Calculated properties

- triclinic C7H15NO10Zn (space group P-1, #2): r²SCAN+rVV10 shifted to the HSE06 gap refractive index in the long-wavelength limit 1.66, clamped-ion dielectric permittivity ε(∞) 2.75, refractive index at a wavelength of 589 nm 1.68, birefringence Δn at long wavelengths 0.268, refractive-index anisotropy at 589 nm 0.298, Abbe's number 33
- AlB2-type titanium diboride: r²SCAN bulk modulus K 261 GPa; vs expt.: bulk modulus 251 GPa (298 K, adiabatic)
- trigonal HgSbAs (space group P3m1, #156): r²SCAN+rVV10 (remark: metallic, and in good metals electrons carry most of the heat) ratio of bulk to shear moduli (K/G) 2.21, longitudinal speed of sound 2.54 km s⁻¹, shear sound velocity 1.35 km s⁻¹, average elastic wave velocity vm 1.51 km s⁻¹, θD 152 K, κ_min 0.33 W/m-K
- LaAl2CmO6 (space group Imm2): r²SCAN Cm spin moment magnitude (with SOC) 6.29 Bohr magnetons, total spin magnetization with SOC 6.83 μB per formula unit
- hexagonal ZnAuTi4N2 (space group P-6m2, #187): r²SCAN bulk modulus K 169 GPa
- tetragonal Ni4Sr2GeAs3 (space group P-4m2, #115): r²SCAN unscreened free-carrier plasma energy ħω_p 4.26 eV, smallest principal Drude plasma energy ħω_p 3.19 eV, lowest plasmon energy ħω_pl 15.29 eV, plasmonic quality factor −ε1/ε2 at 633 nm 0.48, solar absorptance of an opaque sample 43 %, T_vis of a 10 nm film 47 %
- orthorhombic MnSe2 (manganese diselenide) (space group Cmce, #64): r²SCAN+rVV10 electric field gradient (EFG) Vzz at manganese nuclei 0.32 ×10²¹ V/m², EFG asymmetry (Mn) 0.10, unsigned quadrupole coupling constant (QCC) of Mn 2.57 MHz, position of the highest-frequency peak in the manganese NQR spectrum 0.770 MHz, electric field gradient (EFG) Vzz at selenium nuclei 0.69 ×10²¹ V/m², EFG asymmetry (Se) 0.80
- orthorhombic Au3Er (space group Pmmn, #59): r²SCAN bulk modulus K 120 GPa